Calculated properties

formula  symmetry  theory  shear modulus [GPa]  tensile modulus [GPa]
BeNi6V  P4/mmm, No. 123  r2SCAN  108  279
Sc3SiC  Pm-3m  r2SCAN  94  221